r²SCAN gives Sc4AgZn3 in P4/mmm a Drude plasma frequency of 4.09 eV, a square root of the mean-square Fermi velocity of 4.08 ×10⁵ m/s, an interconnect figure of merit ρλ of 12.7 ×10⁻¹⁶ Ω m², a minimum plasma frequency of 3.73 eV, a Drude plasma energy (maximum over directions) of 4.26 eV and a figure of merit ρλ along the optimal transport axis of 11.8 ×10⁻¹⁶ Ω m². r2SCAN+rVV10 gives Ca2PbBr6 in C2/m, #12 a m_h* (DOS) of 4.0 mₑ, a N_v at 300 K of 2e+20 cm^-3 and a splitting of the top two valence bands of 0.53 eV. r²SCAN predicts that Lu2Co3Ga9 in Cmcm has an average Bader volume of Lu of 14.3 Å³, an average Bader volume of Co of 14.0 Å³ and an average Bader volume of Ga of 15.5 Å³. r²SCAN predicts that La2Ni4InSb3 in P-4m2, #115 has a mean atomic volume of 20.1 Å^3/atom.